## NaOsF6 (R-3)
DFT (r2SCAN) results
formation enthalpy: -2.30 eV per atom

## rhombohedral Al5P2Sb3 (R3m)
PBE0-1/3 results
calculated minimum direct band gap: 2.194 eV

## monoclinic La8S9Se3 (Pm)
MACE-MPA-0+D3(BJ) (machine-learned potential) results
formation enthalpy: -2.31 eV per atom

## rhombohedral As3Ga3In2P2 (R3m)
DFT-PBEsol results
K0: 67 GPa

## hexagonal Al2CTi6 (P-62m)
MACE-MPA-0 (machine-learned potential) results
C11: 68.19 GPa
C12: 200.8 GPa
C13: 94.50 GPa
C33: 207.7 GPa
C44: 71.40 GPa

## cubic CaF2 (Fm-3m), [001], [110] shear strain component = +2.25%
DFT (r2SCAN) results
average nearest-neighbor distance: 2.338 Å
distance from fluorine to the closest atom in its first coordination shell: 2.338 Å
longest F bond length in the first coordination shell: 2.374 Å

## orthorhombic Si2WZr (Imm2)
DFT (r2SCAN) results
formation enthalpy: -0.18 eV per atom

## orthorhombic As4Ga5Sb (Imm2)
HISS results
calculated minimum direct band gap: 1.364 eV
hole effective mass (harmonic mean over directions): 0.167 m_0

## tetragonal CuPdTi2 (P4/mmm)
MGGAC results
N(E) within ~0.2 eV of EF: 1.291 states/eV per atom
average Fermi velocity: 2.508 10⁵ m/s

## HgCd2S2Te (P3m1)
PET-MAD-S 1.6 (machine-learned potential) results
K0: 49 GPa

## Hg4SSe3 (Pmmm)
hybrid DFT (HSE06) results
lowest optical phonon frequency at Γ (imaginary shown as negative): -156.6 cm^-1

## CoNiW2P4 (P-3m1)
HISS+SOC results
N(E) within ~0.2 eV of EF: 0.225 states/eV per atom